Computed values

r2SCAN run on V4InB4 (Immm) finished: magnetic moment per atom = 0.0 μB per atom
HSE06+D3 run on Li9CuIn4F24 (R-3) finished: calculated bandgap energy = 3.2 eV